Calculated properties

| Crystal | Symmetry | Theory | Volumetric mass density [g/cc] | Mean nearest-neighbour (NN) spacing [Å] | Lattice parameter a [Å] | c-axis length [Å] | Average distance from Mg to its 4 nearest neighbors [Å] | Average distance from Cd to its 4 nearest neighbors [Å] |
|---|---|---|---|---|---|---|---|---|
| Mg2CdZn3S3Se3 | P31m | PBE | 4.013 | 2.463 | 7.010 | 6.711 | 2.512 | 2.604 |